Compound & Symmetry & Case & Method & Remark & Result \\
\hline
a-InZnO (In:Zn = 1:1) & - & In atom (bonded to 4 O; to 6 O without the defect; 2.56 Å from the defect) at an O vacancy (charge +2; the missing O was bonded to 3 In and 1 Zn; nearest metals In at 2.1 Å, Zn at 2.5 Å, In at 2.6 Å, In at 2.6 Å and In at 3.5 Å) & r²SCAN & such values missed their lab check, which had only other elements; a learned potential made the glass; includes a lasting rearrangement of the glass & ¹¹⁵In C_Q -280 MHz; asymmetry η_Q of the quadrupole coupling tensor 0.19 \\
hafnon (hafnium silicate) & - & Hf-site vacancy (V_Hf), charge -3, spin 1/2, about Cs symmetry, nucleus: Si with 4 O at 1.58 to 1.66 Å, 3.24 Å from the atom with the most spin & HSE06 & this charge is never the stable one; the isotropic part lacks core polarization & ²⁹Si A-tensor principal component of least magnitude 0.03 MHz; ²⁹Si principal hyperfine coupling constant (intermediate in magnitude) 1.03 MHz; ²⁹Si A-tensor eigenvalue of greatest magnitude 1.13 MHz \\
methylated amorphous SiO2 (a model of SiOCH), with 2.8 Si-CH3 and 1.4 OH per nm² & - & reaction O-H* + Ru(EtCp)2 → O-Ru(EtCp)* + EtCpH (Ru(EtCp)2 = bis(ethylcyclopentadienyl)ruthenium) at a full inhibitor layer of benzoic acid (bound by PhCOOH + OH* → C7H5O2* + H2O; 0.7 per nm²), 1.45 nm² cell, gas at 10 Pa & transition-state theory on HSE06-D3(BJ)//r2SCAN+rVV10 & not checked against measurements; one patch of a glass that a learned potential made; the separated products may be too high; the slab may have a lower form; with estimated vibrations & −k_B d ln k_des/d(1/T) of the gaseous product at 250 °C 1.13 eV; log10 k_des (k_des in s⁻¹) for the gaseous product at 250 °C 8.3 \\
clean W(110) & - & MoO2Cl2 adsorbed on a full inhibitor layer of butylphosphonic acid (bound by BuPO3H2 → PC4H10O3* + ½ H2; 5.4 per nm²), 1.48 nm² cell & rev-vdW-DF2//r2SCAN+rVV10 & not checked against measurements; the adsorbed precursor is ionized, so this holds only at about one per cell & ΔE_ads for the molecularly adsorbed state (negative = stable) -0.91 eV \\
second intermediate in the aqueous cleavage of the Zr-O bond of Zr(OH)3-OSi(OH)3 (a cluster model of a silicate of Zr) by HF2⁻ & - & 3 further explicit waters, etchant at 1 mol/L, a path on which the metal first binds the new group; at this point: with the bond whole and a new group other than water on the metal & ωB97M-V/SMD//B3LYP-D4 & - & Wiberg bond order between the central Zr and the leaving O 0.69; q_IAO(central Zr) 1.77 e; intrinsic atomic orbital (IAO) charge of the departing oxygen -0.98 e \\
baddeleyite (zirconia) & - & oxygen–zirconium divacancy (V_O–V_Zr), charge -1, spin 1/2, on the O site with 3 Zr at a mean 2.09 Å, about C1 symmetry & DD-PBE0 on HSE06 geometries & this charge is never the stable one & total oxygen spin population 1.02 electrons; total zirconium spin population -0.03 electrons \\
α-Al2O3 & R-3c & C on Al's site next to interstitial H, charge 0, atom: Al with 6 O at 1.77 to 2.23 Å, 2.7 Å from the defect & HSE06 ΔSCF on r2SCAN geometries & such values missed their lab check, which had only other elements & Al 2p XPS chemical shift relative to the defect-free host 0.02 eV \\
β-ZrF4(100) & - & reaction Zr* + 4 F* + Al(CH3)3(g) → Zr vacancy + ZrF3(CH3)(g) + AlF(CH3)2(g) at a top Zr atom (originally bonded to 6 F), 1.54 nm² cell & RPBE//r2SCAN+rVV10 & r2SCAN+rVV10 missed its lab check on which materials etch & overall reaction energy per removed atom 0.91 eV \\
gas-phase reaction Mg(vinyl)Cl → MgCl + vinyl & - & - & a collision-limit estimate on ωB97M-V//PBE0-D3(BJ) & not checked against measurements & log10 of an upper bound on the high-pressure rate constant in s⁻¹ at 200 °C -15.9; log10 of an upper bound on the high-pressure rate constant in s⁻¹ at 300 °C -10.0; log10 of an upper bound on the high-pressure rate constant in s⁻¹ at 400 °C -5.9 \\
the reaction HF* → F* + H* on Mo(110) precovered with 10.7 F per nm² & - & 1.12 nm² cell & RPBE//rev-vdW-DF2 & not checked against measurements; an adsorbed state may be short-lived; the layer rearranges into a higher form than its reference, and a lower one may exist; the layer has a lower arrangement that the search missed & ΔE_rxn (species adsorbed separately) -1.16 eV \\
the reaction CH2NH2* → CH2NH* + H* on Al-terminated γ-TiAl(110) & - & - & r2SCAN+rVV10//rev-vdW-DF2 & the same calculation in rev-vdW-DF2 missed its lab check; the slab's lower magnetic state isn't used & intrinsic activation energy of the surface step, from the adsorbed reactant 1.14 eV \\
zinc-blende GeSi & - & Ce dopant on a Ge site & HSE06 & - & r_min(Ce–Si), charge state q = +1 2.75 Å; cerium displacement from the lattice site in the +1 charge state 1.23 Å; r_min(Ce–Si), charge state q = -1 2.77 Å; cerium displacement from the lattice site in the -1 charge state 1.15 Å \\
zinc-blende SiC (3C, F-43m) with 3.12% Sb substitution on the C sublattice (1.5×10²¹ dopants/cm³) & - & periodic array of neutral dopants, at the undoped r2SCAN lattice, no spin-orbit coupling & TASK on r2SCAN geometries & the same calculation in HSE06 missed its lab check; the Fermi level is uncertain & Fermi energy measured from the top of the valence band 1.907 eV \\
a-In–Ga–Zn–O with cation ratio In:Ga:Zn = 1:3:2 & - & O atom (bonded to 1 In and 2 Ga; to 2 Ga and 1 Zn without the defect; 3.88 Å from the defect) at an O vacancy holding one H (charge -1; as H on metal; the missing O was bonded to 1 In, 1 Ga and 1 Zn; nearest metals Zn at 1.8 Å, In at 2.3 Å, Ga at 2.8 Å, Zn at 3.2 Å and Ga at 3.5 Å) & LAK on r2SCAN geometries & such values missed their lab check; a learned potential made the glass; metals trap two of the electrons, and in HSE06 such forms are almost never as stable as charge +1; includes a lasting rearrangement of the glass & nuclear quadrupole coupling constant C_Q of ¹⁷O 4.15 MHz \\
gas-phase dissociation SnMe2(CF3)⁺ → SnMe2 + CF3⁺ & - & - & ωB97M-V//ωB97X-D3(BJ) & not checked against measurements & dissociation energy at 0 K 3.55 eV \\
a-InGaO (In:Ga = 3:1) & - & O atom (bonded to 3 Ga; 2.64 Å from the defect) at an O vacancy holding two H (charge 0; as two H on metals; the missing O was bonded to 1 In and 2 Ga; nearest metals Ga at 1.8 Å, In at 2.2 Å, Ga at 2.5 Å, Ga at 2.9 Å and Ga at 3.5 Å) & r²SCAN & such values missed their lab check; a learned potential made the glass & nuclear quadrupole coupling constant C_Q of ¹⁷O 6.13 MHz; asymmetry η_Q of the quadrupole coupling tensor 0.25 \\
gaseous OsH2⁺ & - & quartet, cation of: osmium dihydride & ωB97X-D3(BJ) & - & ZPE correction 0.321 eV \\
4H-silicon carbide & P63mc, #186 & F–F complex (F_i–F_i), 4H polytype, charge -1, spin 1/2, about Cs symmetry, nucleus: Si with 4 C at 1.89 Å, 3.04 Å from the atom with the most spin & DD-PBE0 on HSE06 geometries & this charge is never the stable one & net unpaired spin inside the atomic Voronoi polyhedron 0.002 electrons \\
wurtzite aluminum nitride & - & Al-site Mn (Mn_Al), charge +2, 2 unpaired electrons, no free-carrier scattering, 1e20 defects/cm³, averaged over directions & HSE06 (partly with r2SCAN force constants) + T-matrix and Boltzmann transport & the same calculation in r2SCAN missed its lab check on dopants that give free carriers; the defect's scattering is probably a little low; leaves out scattering by the defect's spin or reorientation & lattice thermal conductivity at 300 K with defect scattering from force-constant changes only 251 W m⁻¹ K⁻¹ \\
rearranged NH2/NH-terminated amorphous Si3N4 after replacement of 0.9 NH2/nm² with F & - & reaction NH2(surface) + 1/2 F2(g) → F(surface) + 1/2 N2(g) + H2(g), 1.16 nm² cell & rev-vdW-DF2//r2SCAN+rVV10 & not checked against measurements; its edge-sharing tetrahedra may be unusually reactive; one patch of a glass that a learned potential made & average ΔE of reaction over the coverage range from zero to the present coverage -2.88 eV \\
dissociation of BH2N(C(CH3)(NCH(CH3)2))(CH(CH3)2)* into iPr-amd* and BH2* on the Cu(111) surface & - & iPr-amd: N,N'-diisopropylacetamidinate & RPBE//rev-vdW-DF2 & - & energy of the activated complex relative to the reactant in the gas phase 2.32 eV \\
otherwise H-passivated Si(001) 2×1 strained −3.0% in plane & - & reaction Cl* + H* → HCl(g) (recombinative desorption) at neighbouring atoms of two dimers in one row (Si-Cl and Si-H), 2.22 nm² cell & transition-state theory on r2SCAN+rVV10 & this method missed its lab check on barriers; a state with two lone dangling bonds may have a lower, spin-polarized form; the products lie above the transition state; the saddle may be that of another motion & decadic logarithm of the kinetic constant for passing over the barrier, k in s⁻¹, at 400 °C -8.5; decadic logarithm of the kinetic constant for passing over the barrier, k in s⁻¹, at 600 °C -3.2; decadic logarithm of the kinetic constant for passing over the barrier, k in s⁻¹, at 800 °C 0.1; decadic logarithm of the kinetic constant for passing over the barrier, k in s⁻¹, at 1000 °C 2.4 \\
host O atom near the interface of a-Al2O3 on a-In3GaZn2O8 & - & 3.2 Å into the amorphous Al2O3 from interface 2, total charge +1, reaction: O-H → H on another O, sought towards the channel's middle & r²SCAN & one path at one site in one model; the bonds that change differ from those named; the products have a lower arrangement; only H's modes are counted, with one too many at the saddle; not checked against measurements & zero-point energy correction to the forward activation energy, with hydrogen 0.034 eV; ΔZPE of the forward barrier for D 0.024 eV; ZPE(transition state) − ZPE(final state) for hydrogen 0.005 eV; ΔZPE of the reverse barrier with deuterium 0.004 eV; ΔZPE of reaction for H 0.028 eV; zero-point vibrational energy (ZPVE) correction to the energy of reaction, deuterium case 0.020 eV \\
Rb2Hg7 & P-3m1, #164 & r2SCAN structure & r2SCAN + Boltzmann transport with a constant relaxation time & this method missed its lab check on Hall coefficients for a constant mean free path & ordinary Hall coefficient R_0 at 295 K in a weak field parallel to a (negative for electron-like carriers) -3.51 ×10⁻¹⁰ m³/C; ordinary Hall coefficient R_0 in the low-field limit (T = 295 K, H ∥ c, negative for electrons) 5.25 ×10⁻¹⁰ m³/C; direction-averaged initial slope dρ_H/dB of the ordinary Hall resistivity at 295 K (negative if electron-like) -0.592 ×10⁻¹⁰ m³/C \\